Simulation summary

Bi₂PbTe₂Se₂ (P2/m, no. 10) was studied in DFT-HSE06 (remark: doubtful: it includes the strain energy of another functional's geometry), where its energy of mixing ΔE_mix (reference states: PbBi₂Te₄ and PbBi₂Se₄, both in space group R3̄m) equals 23.67 meV/atom.